Simulation summary

crystal, symmetry, functional, volume per atom [A^3/atom]
CuScSi, P6₃mc, r²SCAN, 15.6
Pt₄PdTe₈, R3̄m, r2SCAN+rVV10, 26.1
Ti5In2Sn, I4/mmm, r²SCAN, 18.6
YPd3Zn2, P63/mmc, r²SCAN, 16.9
BiCmS₃, Pnma, r²SCAN, 24.3
CrKSe₂, R3̄m, r²SCAN, 23.5
C₂H₅O₅P, P2₁2₁2₁, r2SCAN+rVV10, 8.8
PbCePdS3, P21/m, r²SCAN, 24.7